Compound & Case & Method & Remark & Result \\
\hline
clean 2×1-reconstructed Si(001) surface & band of the rock of SiH3 bonded to Si (the lower in wavenumber of 2 such; one mode per cell) at the reacting site after the step Si2H6(g) → Si2H5* + H* (at the two atoms of one dimer (bare Si and bare C)), 2.4 nm² cell & PBEsol & not checked against measurements; the product may have lower forms; rough, from few k-points & IR intensity per cell summed over both in-plane directions 12 km/mol \\
β-Si₃N₄(0001) functionalized with NH₂ at 6.0/nm² and NH at 6.0/nm² & band of the C-H stretch of CH3 bonded to N (the highest in wavenumber of 3 such; one mode per cell) at the reacting site after the step N-H* + SiMe2(NMe2)2 → N-SiMe(NMe2)2* + CH4, 1.5 nm² cell & r2SCAN+rVV10 & not checked against measurements; the product may have lower forms & IR intensity per cell from the dynamic dipole normal to the surface 5.2 km/mol \\
α-cristobalite SiO₂(101) surface with 4.9 single silanol groups per nm² & band of the Si-O stretch of OH bonded to Si (mixed with the bend of OH bonded to Si; motion of the slab's own bonds; 4 modes per cell) at the reacting site before the step O-H* + GaMe3 → O-GaMe2* + CH4, 1.6 nm² cell & rev-vdW-DF2 & not checked against measurements & IR intensity per cell from the dynamic dipole normal to the surface 320 km/mol \\
AlN(10-10) passivated with one NH₂ group on every outermost Al and one H atom on every outermost N & band of the wag of NH2 bonded to Al (one mode per cell) at the reacting site after the step N-H* + HfCl4 → N-HfCl3* + HCl, 0.9 nm² cell & rev-vdW-DF2 & not checked against measurements; the product may have lower forms; less sure, as it couples to atoms that were held & IR intensity per cell from the dynamic dipole normal to the surface 1.2 km/mol \\